Calculated properties

| crystal | space group | case | method | result |
|---|---|---|---|---|
| RbHf$_{2}$Se$_{6}$ | #71 | wavelength: 633, thickness: 10 | r²SCAN+rVV10 | CIELAB b* 14; chroma C* 14; fraction of incident solar radiation absorbed by a flat surface 59 %; T$_{vis}$ (daylight, 10 nm thick film) 69 %; width of the photon-energy interval showing hyperbolic behaviour 1.90 eV; variation of reflectance R with polarisation at 633 nm 41 points |
| V$_{3}$Te | #223 | wavelength: 790, thickness: 10 | r2SCAN meta-GGA | CIELAB b* 0.0; chroma C* 1; fraction of incident solar radiation absorbed by a flat surface 37 %; T$_{vis}$ (daylight, 10 nm thick film) 12 %; width of the photon-energy interval showing hyperbolic behaviour 0.00 eV; variation of reflectance R with polarisation at 790 nm 0 points |
| Ta$_{2}$Cr$_{2}$C$_{3}$ | #12 | wavelength: 633, thickness: 10 | DFT (PBEsol) | CIELAB b* 2; chroma C* 4; fraction of incident solar radiation absorbed by a flat surface 42 %; T$_{vis}$ (daylight, 10 nm thick film) 24 %; width of the photon-energy interval showing hyperbolic behaviour 0.00 eV; variation of reflectance R with polarisation at 633 nm 9 points |
| B1 YTe | - | wavelength: 800, thickness: 10 | DFT (PBEsol) | CIELAB b* 1; chroma C* 23; fraction of incident solar radiation absorbed by a flat surface 45 %; T$_{vis}$ (daylight, 10 nm thick film) 73 %; width of the photon-energy interval showing hyperbolic behaviour 0.00 eV; variation of reflectance R with polarisation at 800 nm 0 points |